Simulation summary

- SnGeTiO6 (P312): DFT-HSE06 calculated smallest direct gap 4.279 eV
- LuScInF7 (Amm2): DFT-PBEsol calculated smallest direct gap 4.411 eV
- SrCa3O4 (Cmmm, no. 65): DFT-HSE06 calculated smallest direct gap 5.091 eV
- Mo2W2S7Se (P3m1, no. 156), -1.5% biaxial strain in the (0001) plane: SCAN0 calculated smallest direct gap 2.863 eV
- RhAgSe2 (R3m, no. 160): DFT-HSE06 calculated smallest direct gap 1.351 eV
- ScPO4 (Cmmm): mBJ calculated smallest direct gap 2.899 eV
- Ga2In3P4As (Imm2, no. 44): DD-r²SCANH calculated smallest direct gap 1.433 eV
- CoSrO6Br (P312, no. 149), -1% uniaxial strain along [0001]: DFT (LDA) calculated smallest direct gap 1.009 eV
- PtSnO4 (P2/m, no. 10): DFT-HSE06 calculated smallest direct gap 1.534 eV
- AlSiS (R-3m, no. 166): HSE06+D3(BJ) calculated smallest direct gap 2.263 eV
- Ga3B2As5 (Imm2): DFT (LDA) calculated smallest direct gap 0.693 eV
- BiScS3 (R3c, no. 161), -1.6% uniaxial strain along [1-100]: DFT-HSE06 calculated smallest direct gap 2.429 eV, energy relative to the unstrained cell 1.255 meV/atom, uniaxial stress, positive in tension -1.064 GPa
- GaAl3Y4O12 (P-1, no. 2): DFT-HSE06 calculated smallest direct gap 7.430 eV
- GaAlAs2 (P3m1), +1.5% biaxial strain in the (0001) plane, other dimensions held: DFT-HSE06 calculated smallest direct gap 1.380 eV
- sodium yttrium oxide (NaYO2) (P6_3/mmc, no. 194), +2% uniaxial strain along [11-20]: DSH calculated smallest direct gap 7.182 eV
- Ga2ZnSiAs4 (I-42m, no. 121), -1% biaxial strain in the (100) plane: DFT-HSE06 calculated smallest direct gap 1.671 eV, energy relative to the unstrained cell 1.785 meV/atom, mean in-plane stress, positive in tension -1.299 GPa